Calculated properties

| Compound | Functional | Remark | Result |
|---|---|---|---|
| glassy 23.5Al2O3-40.7HfO2-35.8SiO2 (mol%) | r2SCAN with HSE06's shift | a learned potential made the glass | calculated E_g (Tauc) 5.93 eV; n at 633 nm 1.769 |
| melt-quenched amorphous Ta71Si16Pt13 | r²SCAN | a learned potential made the glass | gravimetric density 15.27 g/cm³; mean coordination 12.4; bond length averaged over all bonds 2.904 Å; formation energy per atom (E_form) -0.251 eV per atom |
| melt-quenched amorphous Co75Ta16Fe9 | r²SCAN | a learned potential made the glass | gravimetric density 10.76 g/cm³; mean coordination 12.5; bond length averaged over all bonds 2.592 Å; formation energy per atom (E_form) 0.0567 eV per atom |
| glassy 77.3SiO2-22.7La2O3 (mol%) | HSE | a learned potential made the glass | calculated band gap (tail states included) 5.84 eV |
| glassy 76.1SnO2-8.7Ga2O3-15.2HfO2 (mol%) | r2SCAN with HSE06's shift | a learned potential made the glass | n at 633 nm 2.059 |
| glassy Si38C62 (mass density 2.567 g cm⁻³) | r2SCAN+rVV10 | a learned potential made the glass | Young's modulus 232 GPa; mean coordination 3.71; bond length averaged over all bonds 1.840 Å; formation energy per atom (E_form) 0.400 eV per atom; hydrostatic pressure -4.8 GPa |
| amorphous Sb36As9Se55 | r2SCAN+rVV10 | a learned potential made the glass | gravimetric density 5.156 g/cm³; Young's modulus 19.8 GPa; mean coordination 2.56; bond length averaged over all bonds 2.624 Å; formation energy per atom (E_form) -0.148 eV per atom |
| glassy Hf0.84Al0.16O1.062N0.572 | r2SCAN with HSE06's shift | a learned potential made the glass | calculated E_g (Tauc) 3.54 eV; n at 633 nm 2.320 |
| glassy Ge21Te74Se5 | r2SCAN with HSE06's shift | a learned potential made the glass; this method failed a lab check: Tauc gap, between like materials | calculated E_g (Tauc) 0.535 eV |
| glassy Sb22Ge7Se71 | r2SCAN with HSE06's shift | a learned potential made the glass | n at 1550 nm 2.984 |
| glassy 37Ta2O5-63HfO2 (mol%) | r2SCAN+rVV10 | a learned potential made the glass | gravimetric density 8.399 g/cm³; Young's modulus 117 GPa; mean coordination of the cations 6.01; bond length averaged over all bonds 2.030 Å; formation energy per atom (E_form) -3.32 eV per atom |
| glassy 52SiO2-48MgO (mol%) | r2SCAN with HSE06's shift | a learned potential made the glass | calculated E_g (Tauc) 5.83 eV; n at 633 nm 1.584 |
| glassy 50.3ZnO-11.7In2O3-20.1SnO2-17.9WO3 (mol%) | r2SCAN+rVV10 | a learned potential made the glass | gravimetric density 6.574 g/cm³; Young's modulus 95.0 GPa; mean coordination of the cations 5.14; bond length averaged over all bonds 2.031 Å; formation energy per atom (E_form) -1.83 eV per atom |
| glassy Si70N22H8 (mass density 2.144 g cm⁻³) | r²SCAN | a learned potential made the glass | DC dielectric constant 12.6 |
| glassy Ge22Si20Te51Se7 | r2SCAN+rVV10 | a learned potential made the glass | gravimetric density 4.622 g/cm³; Young's modulus 19.5 GPa; mean coordination 2.81; bond length averaged over all bonds 2.572 Å; formation energy per atom (E_form) -0.000978 eV per atom |
| glassy 27.9In2O3-52.9ZnO-19.1Al2O3 (mol%) | r2SCAN with HSE06's shift | a learned potential made the glass | n at 633 nm 1.960 |
| glassy 23.5Al2O3-40.7HfO2-35.8BaO (mol%) | r2SCAN with HSE06's shift | a learned potential made the glass | calculated E_g (Tauc) 5.46 eV; n at 633 nm 1.828 |
| glassy 50.4Al2O3-49.6ZrO2 (mol%) | r2SCAN+rVV10 | a learned potential made the glass | gravimetric density 4.137 g/cm³; Young's modulus 154 GPa; mean coordination of the cations 5.29; bond length averaged over all bonds 1.945 Å; formation energy per atom (E_form) -3.37 eV per atom |
| amorphous Zn57Mg20Ga14Al9 oxide | r2SCAN+rVV10 | a learned potential made the glass | gravimetric density 4.730 g/cm³; Young's modulus 104 GPa; mean coordination of the cations 4.29; bond length averaged over all bonds 1.959 Å; formation energy per atom (E_form) -2.04 eV per atom |
| amorphous Zn57Ge26Al17 oxide | r2SCAN+rVV10 | a learned potential made the glass | gravimetric density 4.740 g/cm³; Young's modulus 88.2 GPa; mean coordination of the cations 4.34; bond length averaged over all bonds 1.903 Å; formation energy per atom (E_form) -1.93 eV per atom |
| glassy Si39As15Se46 | r2SCAN+rVV10 | a learned potential made the glass | gravimetric density 3.500 g/cm³; Young's modulus 27.6 GPa; mean coordination 2.93; bond length averaged over all bonds 2.338 Å; formation energy per atom (E_form) -0.223 eV per atom |
| glassy 56.2SnO2-35.7ZnO-8.1In2O3 (mol%) | r²SCAN | a learned potential made the glass | DC dielectric constant 15.0 |
| glassy 82.5ZnO-14.4WO3-3.1In2O3 (mol%) | r2SCAN with HSE06's shift | a learned potential made the glass | n at 633 nm 2.063 |
| glassy 55Ta2O5-35.7ZrO2-9.3SiO2 (mol%) | r²SCAN | a learned potential made the glass | DC dielectric constant 18.7 |